Relaxed structures from a DFT study of hexafluorobutadiene adsorbed on GaN(0001), with OH on three in four of the top Ga atoms and H2O on the rest

They can include metastable forms and reference structures, such as a clean host or a free molecule. Learned potentials proposed many of the starting structures, and made any amorphous part.

A slab (C4F6Ga48H24N48O12), relaxed in r2SCAN+rVV10 with the first 57 atoms held:
142
Lattice="11.0056 0 0 -5.5028 9.5311 0 0 0 33" pbc="T T F"
H 1.828 0.011 5
H -0.904 1.588 5.001
H 1.827 3.166 5.001
H 7.331 3.188 5
H 4.599 4.765 5.001
H 7.33 6.343 5
H 1.828 6.365 5.001
H -0.904 7.942 5.001
H 1.827 9.52 5.001
N 7.339 0.003 6.021
N 4.586 1.588 5.954
N 10.085 1.588 6.021
N 1.836 3.18 6.021
N 7.339 3.174 6.02
N -0.917 4.766 5.954
N 4.582 4.765 6.021
N -3.667 6.357 6.02
N 1.836 6.351 6.021
N -0.921 7.942 6.021
N 4.586 7.942 5.954
N -3.667 9.528 6.02
Ga 3.708 0.068 6.604
Ga 0.917 1.588 6.64
Ga 6.341 1.589 6.604
Ga 3.708 3.109 6.604
Ga -1.795 3.245 6.604
Ga 0.839 4.766 6.604
Ga 6.42 4.765 6.64
Ga -1.795 6.286 6.604
Ga 3.708 6.422 6.604
Ga 0.917 7.942 6.64
Ga 6.342 7.943 6.604
Ga 3.708 9.463 6.603
N 3.668 0 8.56
N 9.171 0 8.56
N 0.917 1.589 8.56
N 6.42 1.589 8.56
N -1.834 3.177 8.56
N 3.668 3.177 8.56
N 0.917 4.766 8.56
N 6.42 4.766 8.56
N -1.834 6.354 8.56
N 3.668 6.354 8.56
N -4.586 7.943 8.56
N 0.917 7.943 8.56
Ga 1.834 0 9.198
Ga 7.337 0 9.198
Ga -0.917 1.589 9.198
Ga 4.586 1.589 9.198
Ga 1.834 3.177 9.198
Ga 7.337 3.177 9.198
Ga -0.917 4.766 9.198
Ga 4.586 4.766 9.198
Ga -3.668 6.354 9.198
Ga 1.834 6.354 9.198
Ga -0.917 7.943 9.198
Ga 4.586 7.943 9.198
N -0.913 1.603 11.132
N 1.836 3.173 11.144
N 7.335 3.164 11.144
N -0.917 4.775 11.141
N 4.588 4.769 11.142
N 7.339 6.341 11.135
N 1.828 6.355 11.141
N -0.914 7.942 11.145
N 4.585 7.955 11.136
N -3.667 9.525 11.132
N 1.824 9.528 11.149
N 4.588 1.59 11.153
Ga 9.167 0.022 11.77
Ga 0.919 1.576 11.778
Ga 6.417 1.582 11.824
Ga -1.832 3.192 11.791
Ga 3.672 3.178 11.785
Ga 0.912 4.764 11.788
Ga 6.428 4.752 11.787
Ga -1.836 6.358 11.803
Ga 3.664 6.367 11.764
Ga -4.579 7.931 11.769
Ga 0.913 7.937 11.814
Ga -1.836 9.528 11.794
N 9.178 0.041 13.705
N 0.93 1.567 13.711
N -1.831 3.204 13.724
N 6.423 4.734 13.723
N 0.919 4.753 13.736
N -1.85 6.36 13.747
N 3.674 6.385 13.708
N 6.423 7.919 13.703
N -1.847 9.529 13.729
N 6.41 1.568 13.796
N 3.673 3.198 13.752
N 0.915 7.92 13.763
Ga 1.826 3.163 14.299
Ga 4.598 4.793 14.287
Ga 4.594 7.98 14.259
Ga -0.901 1.626 14.359
Ga 4.561 1.578 14.397
Ga 7.357 3.16 14.405
Ga -0.922 4.78 14.406
Ga 1.846 6.335 14.39
Ga 7.324 6.337 14.383
Ga -0.934 7.946 14.401
Ga -3.673 9.509 14.376
Ga 1.853 9.505 14.398
O 4.224 1.672 16.213
O -0.665 1.835 16.168
O 1.911 2.878 16.217
O 7.642 3.231 16.217
O -0.747 5.117 16.203
O 4.621 5.077 16.203
O 2.194 6.123 16.187
O 6.978 6.266 16.203
O -1.002 8.169 16.218
O 4.636 8.228 16.184
O 2.211 9.33 16.2
O -3.975 9.384 16.198
H 2.75 2.326 16.402
H 3.759 5.545 16.434
H 5.443 5.636 16.398
H 3.795 8.734 16.407
H 5.478 8.753 16.388
H 9.51 2.168 16.542
H 1.097 2.383 16.489
H 4.288 0.786 16.605
H 7.494 5.54 16.584
H 1.451 5.678 16.619
H -3.362 8.732 16.57
H 1.559 8.758 16.625
H 6.935 2.834 16.738
H -0.966 7.303 16.65
H -1.07 4.396 16.754
F 1.172 1.633 18.744
F 7.046 1.647 18.868
C 0.69 0.441 19.003
C 7.994 0.744 18.977
C 9.291 1.063 19.027
F 9.602 2.37 18.952
F 2.009 9.059 19.04
C 10.398 0.15 19.139
F -3.867 9.075 19.147
F 4.575 8.402 19.393

A slab (C4F6Ga48H24N48O12), relaxed in r2SCAN+rVV10 with the first 57 atoms held:
142
Lattice="11.0056 0 0 -5.5028 9.5311 0 0 0 33" pbc="T T F"
H 1.828 0.011 5
H -0.904 1.588 5.001
H 1.827 3.166 5.001
H 7.331 3.188 5
H 4.599 4.765 5.001
H 7.33 6.343 5
H 1.828 6.365 5.001
H -0.904 7.942 5.001
H 1.827 9.52 5.001
N 7.339 0.003 6.021
N 4.586 1.588 5.954
N 10.085 1.588 6.021
N 1.836 3.18 6.021
N 7.339 3.174 6.02
N -0.917 4.766 5.954
N 4.582 4.765 6.021
N -3.667 6.357 6.02
N 1.836 6.351 6.021
N -0.921 7.942 6.021
N 4.586 7.942 5.954
N -3.667 9.528 6.02
Ga 3.708 0.068 6.604
Ga 0.917 1.588 6.64
Ga 6.341 1.589 6.604
Ga 3.708 3.109 6.604
Ga -1.795 3.245 6.604
Ga 0.839 4.766 6.604
Ga 6.42 4.765 6.64
Ga -1.795 6.286 6.604
Ga 3.708 6.422 6.604
Ga 0.917 7.942 6.64
Ga 6.342 7.943 6.604
Ga 3.708 9.463 6.603
N 3.668 0 8.56
N 9.171 0 8.56
N 0.917 1.589 8.56
N 6.42 1.589 8.56
N -1.834 3.177 8.56
N 3.668 3.177 8.56
N 0.917 4.766 8.56
N 6.42 4.766 8.56
N -1.834 6.354 8.56
N 3.668 6.354 8.56
N -4.586 7.943 8.56
N 0.917 7.943 8.56
Ga 1.834 0 9.198
Ga 7.337 0 9.198
Ga -0.917 1.589 9.198
Ga 4.586 1.589 9.198
Ga 1.834 3.177 9.198
Ga 7.337 3.177 9.198
Ga -0.917 4.766 9.198
Ga 4.586 4.766 9.198
Ga -3.668 6.354 9.198
Ga 1.834 6.354 9.198
Ga -0.917 7.943 9.198
Ga 4.586 7.943 9.198
N -0.912 1.602 11.132
N 1.836 3.173 11.143
N 7.335 3.163 11.145
N -0.916 4.776 11.141
N 4.587 4.769 11.142
N 7.339 6.341 11.134
N 1.828 6.356 11.14
N -0.914 7.942 11.145
N 4.585 7.954 11.136
N -3.666 9.525 11.131
N 1.823 9.529 11.15
N 4.589 1.59 11.155
Ga 9.167 0.021 11.769
Ga 0.919 1.576 11.778
Ga 6.418 1.583 11.827
Ga -1.831 3.192 11.789
Ga 3.671 3.178 11.785
Ga 0.913 4.765 11.788
Ga 6.427 4.753 11.784
Ga -1.837 6.359 11.805
Ga 3.664 6.367 11.763
Ga -4.578 7.932 11.768
Ga 0.914 7.938 11.815
Ga -1.835 9.528 11.794
N 9.178 0.039 13.703
N 0.932 1.567 13.71
N -1.827 3.205 13.72
N 6.42 4.735 13.719
N 0.92 4.755 13.735
N -1.852 6.361 13.75
N 3.674 6.385 13.707
N 6.424 7.92 13.701
N -1.845 9.528 13.73
N 6.413 1.571 13.805
N 3.669 3.198 13.751
N 0.918 7.922 13.763
Ga 1.823 3.164 14.304
Ga 4.596 4.791 14.285
Ga 4.596 7.979 14.259
Ga -0.899 1.623 14.354
Ga 4.559 1.58 14.397
Ga 7.361 3.167 14.399
Ga -0.917 4.78 14.406
Ga 1.847 6.337 14.388
Ga 7.32 6.338 14.384
Ga -0.932 7.946 14.404
Ga -3.671 9.508 14.377
Ga 1.857 9.504 14.403
O 4.203 1.683 16.206
O -0.691 1.825 16.167
O 1.896 2.874 16.225
O 7.673 3.313 16.209
O -0.69 5.089 16.201
O 4.589 5.073 16.201
O 2.18 6.104 16.189
O 6.971 6.245 16.201
O -0.972 8.181 16.221
O 4.645 8.213 16.179
O 2.219 9.331 16.205
O -3.991 9.389 16.196
H 2.735 2.316 16.402
H 3.712 5.53 16.418
H 5.396 5.647 16.4
H 3.812 8.718 16.42
H 5.491 8.736 16.388
H 9.492 2.223 16.497
H 1.077 2.383 16.485
H 7.412 5.449 16.541
H 4.311 0.814 16.622
H 1.435 5.642 16.603
H -3.361 8.77 16.593
H 1.526 8.812 16.634
H -1.242 4.518 16.748
H -0.926 7.315 16.652
H 7.002 2.891 16.759
F 6.44 1.643 18.338
F 10.145 0.108 18.694
C 9.896 1.367 18.951
C 7.448 1.112 19.071
C 8.669 1.864 19.117
F -0.018 2.076 19.073
F 8.551 3.192 19.337
F 0.634 8.758 19.456
C 1.722 9.463 19.647
F 2.574 8.855 20.436

A slab (C4F6Ga48H24N48O12), relaxed in r2SCAN+rVV10 with the first 57 atoms held:
142
Lattice="11.0056 0 0 -5.5028 9.5311 0 0 0 33" pbc="T T F"
H 1.828 0.011 5
H -0.904 1.588 5.001
H 1.827 3.166 5.001
H 7.331 3.188 5
H 4.599 4.765 5.001
H 7.33 6.343 5
H 1.828 6.365 5.001
H -0.904 7.942 5.001
H 1.827 9.52 5.001
N 7.339 0.003 6.021
N 4.586 1.588 5.954
N 10.085 1.588 6.021
N 1.836 3.18 6.021
N 7.339 3.174 6.02
N -0.917 4.766 5.954
N 4.582 4.765 6.021
N -3.667 6.357 6.02
N 1.836 6.351 6.021
N -0.921 7.942 6.021
N 4.586 7.942 5.954
N -3.667 9.528 6.02
Ga 3.708 0.068 6.604
Ga 0.917 1.588 6.64
Ga 6.341 1.589 6.604
Ga 3.708 3.109 6.604
Ga -1.795 3.245 6.604
Ga 0.839 4.766 6.604
Ga 6.42 4.765 6.64
Ga -1.795 6.286 6.604
Ga 3.708 6.422 6.604
Ga 0.917 7.942 6.64
Ga 6.342 7.943 6.604
Ga 3.708 9.463 6.603
N 3.668 0 8.56
N 9.171 0 8.56
N 0.917 1.589 8.56
N 6.42 1.589 8.56
N -1.834 3.177 8.56
N 3.668 3.177 8.56
N 0.917 4.766 8.56
N 6.42 4.766 8.56
N -1.834 6.354 8.56
N 3.668 6.354 8.56
N -4.586 7.943 8.56
N 0.917 7.943 8.56
Ga 1.834 0 9.198
Ga 7.337 0 9.198
Ga -0.917 1.589 9.198
Ga 4.586 1.589 9.198
Ga 1.834 3.177 9.198
Ga 7.337 3.177 9.198
Ga -0.917 4.766 9.198
Ga 4.586 4.766 9.198
Ga -3.668 6.354 9.198
Ga 1.834 6.354 9.198
Ga -0.917 7.943 9.198
Ga 4.586 7.943 9.198
N -0.913 1.603 11.134
N 1.836 3.171 11.143
N 7.336 3.163 11.143
N -0.916 4.774 11.142
N 4.584 4.77 11.14
N 7.34 6.341 11.133
N 1.828 6.356 11.142
N -0.913 7.942 11.145
N 4.585 7.955 11.136
N -3.667 9.526 11.132
N 1.825 9.527 11.15
N 4.589 1.591 11.153
Ga 9.169 0.022 11.774
Ga 0.917 1.576 11.781
Ga 6.419 1.581 11.823
Ga -1.833 3.191 11.795
Ga 3.671 3.178 11.784
Ga 0.914 4.763 11.786
Ga 6.426 4.753 11.778
Ga -1.836 6.357 11.803
Ga 3.664 6.369 11.765
Ga -4.579 7.931 11.768
Ga 0.914 7.938 11.817
Ga -1.836 9.528 11.79
N 3.658 -0.001 13.724
N 9.181 0.041 13.71
N 0.927 1.567 13.715
N -1.835 3.205 13.732
N 3.671 3.196 13.75
N 6.416 4.735 13.708
N 0.924 4.752 13.732
N -1.851 6.36 13.747
N 3.675 6.388 13.71
N 6.425 7.919 13.703
N 6.413 1.566 13.795
N 0.917 7.922 13.77
Ga 1.826 3.161 14.304
Ga 4.596 4.791 14.283
Ga 4.599 7.981 14.267
Ga -0.905 1.628 14.37
Ga 4.563 1.578 14.391
Ga 7.347 3.165 14.4
Ga -0.917 4.784 14.403
Ga 1.846 6.335 14.389
Ga 7.319 6.335 14.378
Ga -0.935 7.947 14.398
Ga -3.67 9.508 14.373
Ga 1.858 9.505 14.406
O 4.237 1.662 16.21
O -0.628 1.841 16.173
O 1.915 2.861 16.226
O 7.553 3.31 16.219
O -0.715 5.11 16.197
O 4.573 5.056 16.201
O 2.185 6.11 16.19
O 6.98 6.171 16.192
O -1.02 8.172 16.216
O 4.679 8.227 16.191
O -3.95 9.364 16.196
O 2.258 9.377 16.201
H 2.759 2.314 16.402
H 3.698 5.521 16.417
H 5.384 5.619 16.405
H 3.856 8.746 16.434
H 5.539 8.732 16.391
H 1.103 2.353 16.486
H 7.372 5.317 16.456
H 4.295 0.771 16.591
H 9.554 2.067 16.628
H 1.43 5.668 16.606
H -0.996 7.305 16.645
H -3.28 8.777 16.576
H 6.867 2.853 16.72
H -0.934 4.333 16.723
H 1.581 8.895 16.692
F -1.354 3.637 18.634
F -2.771 7.409 18.574
C -3.516 6.398 18.947
F 6.226 6.717 19.038
C -1.648 4.818 19.234
C 7.973 5.191 19.25
F 0.632 5.198 19.527
F 7.094 4.225 19.589
C -0.623 5.53 19.703
F -0.75 6.657 20.36

A slab (C4F6Ga48H24N48O12), relaxed in r2SCAN+rVV10 with the first 57 atoms held:
142
Lattice="11.0056 0 0 -5.5028 9.5311 0 0 0 33" pbc="T T F"
H 1.828 0.011 5
H -0.904 1.588 5.001
H 1.827 3.166 5.001
H 7.331 3.188 5
H 4.599 4.765 5.001
H 7.33 6.343 5
H 1.828 6.365 5.001
H -0.904 7.942 5.001
H 1.827 9.52 5.001
N 7.339 0.003 6.021
N 4.586 1.588 5.954
N 10.085 1.588 6.021
N 1.836 3.18 6.021
N 7.339 3.174 6.02
N -0.917 4.766 5.954
N 4.582 4.765 6.021
N -3.667 6.357 6.02
N 1.836 6.351 6.021
N -0.921 7.942 6.021
N 4.586 7.942 5.954
N -3.667 9.528 6.02
Ga 3.708 0.068 6.604
Ga 0.917 1.588 6.64
Ga 6.341 1.589 6.604
Ga 3.708 3.109 6.604
Ga -1.795 3.245 6.604
Ga 0.839 4.766 6.604
Ga 6.42 4.765 6.64
Ga -1.795 6.286 6.604
Ga 3.708 6.422 6.604
Ga 0.917 7.942 6.64
Ga 6.342 7.943 6.604
Ga 3.708 9.463 6.603
N 3.668 0 8.56
N 9.171 0 8.56
N 0.917 1.589 8.56
N 6.42 1.589 8.56
N -1.834 3.177 8.56
N 3.668 3.177 8.56
N 0.917 4.766 8.56
N 6.42 4.766 8.56
N -1.834 6.354 8.56
N 3.668 6.354 8.56
N -4.586 7.943 8.56
N 0.917 7.943 8.56
Ga 1.834 0 9.198
Ga 7.337 0 9.198
Ga -0.917 1.589 9.198
Ga 4.586 1.589 9.198
Ga 1.834 3.177 9.198
Ga 7.337 3.177 9.198
Ga -0.917 4.766 9.198
Ga 4.586 4.766 9.198
Ga -3.668 6.354 9.198
Ga 1.834 6.354 9.198
Ga -0.917 7.943 9.198
Ga 4.586 7.943 9.198
N -0.913 1.603 11.133
N 1.836 3.172 11.145
N 7.335 3.163 11.143
N -0.916 4.775 11.142
N 4.587 4.769 11.142
N 7.34 6.342 11.133
N 1.829 6.354 11.142
N -0.912 7.943 11.144
N 4.585 7.954 11.136
N -3.668 9.527 11.133
N 1.826 9.524 11.146
N 4.586 1.591 11.151
Ga 9.169 0.021 11.772
Ga 0.916 1.577 11.783
Ga 6.417 1.577 11.815
Ga -1.833 3.191 11.791
Ga 3.672 3.179 11.786
Ga 0.914 4.763 11.791
Ga 6.428 4.754 11.782
Ga -1.835 6.359 11.801
Ga 3.665 6.368 11.767
Ga -4.58 7.932 11.769
Ga 0.915 7.936 11.816
Ga -1.837 9.528 11.792
N 9.181 0.041 13.707
N 0.925 1.569 13.718
N -1.835 3.206 13.726
N 6.424 4.739 13.715
N 0.921 4.75 13.741
N -1.846 6.363 13.743
N 3.678 6.386 13.712
N 6.424 7.918 13.703
N -1.848 9.53 13.728
N 6.409 1.558 13.777
N 3.674 3.199 13.755
N 0.919 7.918 13.765
Ga 1.827 3.16 14.307
Ga 4.603 4.794 14.288
Ga 4.598 7.981 14.268
Ga -0.907 1.628 14.371
Ga 4.565 1.577 14.387
Ga 7.347 3.156 14.386
Ga -0.922 4.781 14.403
Ga 1.849 6.334 14.394
Ga 7.33 6.337 14.379
Ga -0.931 7.948 14.4
Ga -3.674 9.508 14.375
Ga 1.857 9.505 14.398
O 4.259 1.673 16.211
O -0.687 1.85 16.181
O 1.929 2.852 16.23
O 7.512 3.149 16.205
O -0.779 5.142 16.195
O 4.66 5.071 16.206
O 2.21 6.112 16.188
O 6.991 6.279 16.201
O -0.99 8.177 16.218
O 4.655 8.231 16.19
O 2.234 9.331 16.198
O -3.975 9.407 16.197
H 2.781 2.312 16.399
H 3.811 5.546 16.45
H 5.499 5.619 16.394
H 3.815 8.732 16.421
H 5.497 8.761 16.392
H 1.133 2.333 16.504
H 4.32 0.783 16.595
H 9.465 2.092 16.573
H 6.751 2.72 16.615
H 7.586 5.646 16.629
H 1.459 5.69 16.628
H -0.955 7.311 16.649
H -3.362 8.764 16.583
H 1.567 8.791 16.64
H -1.006 4.396 16.76
F 6.426 1.193 18.429
F -2.458 4.606 18.576
C 7.625 1.233 18.961
C 7.716 3.69 19.125
F 8.108 0.04 19.191
F 6.017 5.282 19.155
C 8.25 2.367 19.284
C 6.483 4.091 19.436
F 9.495 2.282 19.797
F 5.591 3.336 20.028

A slab (C4F6Ga48H24N48O12), relaxed in r2SCAN+rVV10 with the first 57 atoms held:
142
Lattice="11.0056 0 0 -5.5028 9.5311 0 0 0 33" pbc="T T F"
H 1.828 0.011 5
H -0.904 1.588 5.001
H 1.827 3.166 5.001
H 7.331 3.188 5
H 4.599 4.765 5.001
H 7.33 6.343 5
H 1.828 6.365 5.001
H -0.904 7.942 5.001
H 1.827 9.52 5.001
N 7.339 0.003 6.021
N 4.586 1.588 5.954
N 10.085 1.588 6.021
N 1.836 3.18 6.021
N 7.339 3.174 6.02
N -0.917 4.766 5.954
N 4.582 4.765 6.021
N -3.667 6.357 6.02
N 1.836 6.351 6.021
N -0.921 7.942 6.021
N 4.586 7.942 5.954
N -3.667 9.528 6.02
Ga 3.708 0.068 6.604
Ga 0.917 1.588 6.64
Ga 6.341 1.589 6.604
Ga 3.708 3.109 6.604
Ga -1.795 3.245 6.604
Ga 0.839 4.766 6.604
Ga 6.42 4.765 6.64
Ga -1.795 6.286 6.604
Ga 3.708 6.422 6.604
Ga 0.917 7.942 6.64
Ga 6.342 7.943 6.604
Ga 3.708 9.463 6.603
N 3.668 0 8.56
N 9.171 0 8.56
N 0.917 1.589 8.56
N 6.42 1.589 8.56
N -1.834 3.177 8.56
N 3.668 3.177 8.56
N 0.917 4.766 8.56
N 6.42 4.766 8.56
N -1.834 6.354 8.56
N 3.668 6.354 8.56
N -4.586 7.943 8.56
N 0.917 7.943 8.56
Ga 1.834 0 9.198
Ga 7.337 0 9.198
Ga -0.917 1.589 9.198
Ga 4.586 1.589 9.198
Ga 1.834 3.177 9.198
Ga 7.337 3.177 9.198
Ga -0.917 4.766 9.198
Ga 4.586 4.766 9.198
Ga -3.668 6.354 9.198
Ga 1.834 6.354 9.198
Ga -0.917 7.943 9.198
Ga 4.586 7.943 9.198
N 4.586 1.589 11.128
N 1.831 3.167 11.13
N -0.92 4.763 11.147
N 4.587 4.776 11.133
N -3.664 6.348 11.134
N 1.832 6.359 11.139
N -0.913 7.938 11.143
N 4.591 7.961 11.148
N -3.668 9.522 11.14
N 1.837 9.518 11.144
N 10.078 1.596 11.153
N 7.338 3.179 11.153
Ga 3.677 0.002 11.778
Ga 9.167 0.009 11.821
Ga 0.911 1.579 11.771
Ga 6.415 1.574 11.777
Ga -1.833 3.187 11.824
Ga 3.672 3.178 11.759
Ga 0.919 4.762 11.773
Ga 6.418 4.774 11.784
Ga -1.835 6.351 11.802
Ga 3.669 6.374 11.776
Ga 0.915 7.939 11.812
Ga 6.426 7.924 11.79
N 3.681 0.016 13.714
N 0.921 1.569 13.707
N 6.405 1.562 13.704
N 3.675 3.19 13.691
N 0.933 4.747 13.704
N 6.404 4.786 13.73
N -1.842 6.347 13.74
N 3.679 6.389 13.709
N -4.559 7.911 13.741
N 9.162 0.02 13.786
N -1.843 3.196 13.806
N 0.909 7.928 13.765
Ga 1.846 3.166 14.283
Ga 7.295 3.169 14.309
Ga 4.572 4.782 14.295
Ga -3.652 9.518 14.276
Ga -0.901 1.596 14.422
Ga 4.591 1.603 14.382
Ga -0.892 4.792 14.423
Ga -3.653 6.327 14.424
Ga 1.847 6.341 14.354
Ga -0.938 7.947 14.382
Ga 4.604 7.958 14.394
Ga 1.814 9.528 14.414
F 6.759 3.065 16.011
O 4.207 1.671 16.181
O -0.429 1.782 16.178
O 1.939 2.886 16.185
O 4.197 4.808 16.16
O -0.485 5.195 16.163
O 7.602 5.839 16.235
O 2.137 6.172 16.176
O 5.031 8 16.17
O -1.142 8.067 16.206
O -3.558 9.326 16.195
O 7.264 0.022 16.259
H 3.316 5.393 16.317
H 1.119 2.364 16.437
H 2.815 2.377 16.372
H -2.71 8.851 16.448
H 1.325 5.772 16.54
H -1.066 7.161 16.55
H -4.352 8.814 16.502
H 0.988 9.066 16.582
H 4.919 2.116 16.661
H -0.596 4.463 16.783
H 4.918 5.09 16.761
H 4.293 8.104 16.781
H 9.91 1.704 16.877
H 7.727 1.034 17.358
C 7.33 5.987 17.5
F 6.024 5.554 17.829
F -3.7 7.317 17.887
O 8.273 1.569 18.04
C 7.818 2.781 18.264
F -1.057 3.612 18.277
C 8.591 3.87 18.351
H -1.772 5.837 18.427
F 6.508 2.88 18.473
C -2.724 5.304 18.519
F 7.761 5.587 19.779

A slab (C4F6Ga48H24N48O12), relaxed in r2SCAN+rVV10 with the first 57 atoms held:
142
Lattice="11.0056 0 0 -5.5028 9.5311 0 0 0 33" pbc="T T F"
H 1.828 0.011 5
H -0.904 1.588 5.001
H 1.827 3.166 5.001
H 7.331 3.188 5
H 4.599 4.765 5.001
H 7.33 6.343 5
H 1.828 6.365 5.001
H -0.904 7.942 5.001
H 1.827 9.52 5.001
N 7.339 0.003 6.021
N 4.586 1.588 5.954
N 10.085 1.588 6.021
N 1.836 3.18 6.021
N 7.339 3.174 6.02
N -0.917 4.766 5.954
N 4.582 4.765 6.021
N -3.667 6.357 6.02
N 1.836 6.351 6.021
N -0.921 7.942 6.021
N 4.586 7.942 5.954
N -3.667 9.528 6.02
Ga 3.708 0.068 6.604
Ga 0.917 1.588 6.64
Ga 6.341 1.589 6.604
Ga 3.708 3.109 6.604
Ga -1.795 3.245 6.604
Ga 0.839 4.766 6.604
Ga 6.42 4.765 6.64
Ga -1.795 6.286 6.604
Ga 3.708 6.422 6.604
Ga 0.917 7.942 6.64
Ga 6.342 7.943 6.604
Ga 3.708 9.463 6.603
N 3.668 0 8.56
N 9.171 0 8.56
N 0.917 1.589 8.56
N 6.42 1.589 8.56
N -1.834 3.177 8.56
N 3.668 3.177 8.56
N 0.917 4.766 8.56
N 6.42 4.766 8.56
N -1.834 6.354 8.56
N 3.668 6.354 8.56
N -4.586 7.943 8.56
N 0.917 7.943 8.56
Ga 1.834 0 9.198
Ga 7.337 0 9.198
Ga -0.917 1.589 9.198
Ga 4.586 1.589 9.198
Ga 1.834 3.177 9.198
Ga 7.337 3.177 9.198
Ga -0.917 4.766 9.198
Ga 4.586 4.766 9.198
Ga -3.668 6.354 9.198
Ga 1.834 6.354 9.198
Ga -0.917 7.943 9.198
Ga 4.586 7.943 9.198
N 1.824 0.003 11.148
N -0.908 1.595 11.141
N 4.586 1.592 11.141
N 1.841 3.167 11.15
N 7.335 3.174 11.129
N -0.91 4.774 11.135
N 7.338 6.347 11.13
N 1.831 6.356 11.149
N -0.921 7.959 11.133
N 1.834 9.52 11.13
N 4.584 4.77 11.158
N 4.583 7.936 11.15
Ga 3.661 0.013 11.799
Ga 9.168 0.006 11.768
Ga 0.92 1.589 11.814
Ga 6.424 1.577 11.782
Ga -1.837 3.19 11.766
Ga 3.677 3.17 11.807
Ga 0.921 4.757 11.784
Ga 6.431 4.76 11.787
Ga -1.831 6.369 11.776
Ga 3.658 6.356 11.801
Ga 0.902 7.947 11.796
Ga 6.426 7.93 11.786
N 3.644 0.027 13.734
N 9.18 0.015 13.703
N 6.44 1.56 13.703
N -1.835 3.201 13.699
N 0.93 4.749 13.728
N 6.438 4.744 13.725
N -1.831 6.377 13.697
N 0.888 7.941 13.734
N 6.423 7.906 13.724
N 0.914 1.594 13.791
N 3.682 3.173 13.767
N 3.647 6.362 13.8
Ga 10.069 1.613 14.311
Ga -0.924 4.789 14.325
Ga 4.612 4.757 14.33
Ga 1.791 6.361 14.348
Ga 4.597 7.964 14.304
Ga 4.615 1.572 14.415
Ga 7.341 3.148 14.354
Ga 1.848 3.178 14.395
Ga -3.642 6.325 14.394
Ga -0.953 7.962 14.396
Ga -3.671 9.504 14.397
Ga 1.84 9.512 14.388
O -0.742 4.921 16.148
F 4.935 4.925 16.116
O 4.95 1.603 16.198
O 9.726 1.706 16.186
O 7.566 2.874 16.177
O 2.128 3.383 16.227
O -3.324 6.218 16.193
O 1.396 6.307 16.229
O -1.068 8.232 16.202
O 4.688 8.191 16.21
O 2.211 9.183 16.156
O -4.065 9.42 16.192
H 8.766 2.212 16.327
H 0.542 5.745 16.375
H 5.55 8.713 16.408
H 6.786 2.391 16.514
H -1.592 5.216 16.521
H 3.856 8.671 16.484
H 4.689 0.769 16.614
H -1.498 7.49 16.645
H 1.462 8.786 16.617
H 6.953 5.795 16.663
H -3.345 9.043 16.713
H -0.582 2.08 16.754
H 2.065 6.076 16.922
H 4.075 5.499 17.25
C 1.816 3.21 17.481
F 0.879 2.184 17.668
O 3.423 5.848 17.91
F 1.178 4.303 18.026
C 2.989 2.885 18.391
F 3.219 1.571 18.457
C 3.751 3.722 19.078
C 3.631 5.221 19.108
F 4.805 5.695 19.644
H 4.551 3.308 19.679
F 2.651 5.638 19.939
